Computed values

SiO₂(101) (α-cristobalite, 4.9 Cl nm⁻²), surface Si atom (bonded to 3 O, and to O of the adsorbate; 2.4 Å below the adsorbate-free surface's top heavy atom) beside reacted atomic O (turned into ClO (with Cl from the slab, on Si)), adsorption density 0.61 nm⁻² by r²SCAN+rVV10 (remark: other products may be lower) -> length of the Si–O bond 1.61 angstrom, interatomic distance of the Si-O bond (substrate to adsorbate) 1.65 angstrom
gaseous dimethoxydimethylsilane (SiMe2(OMe)2), Si atom (bonded to 2 O and 2 C), isolated molecular species by r²SCAN+rVV10 -> length of the Si–O bond 1.65 angstrom, length of the Si–C bond 1.85 angstrom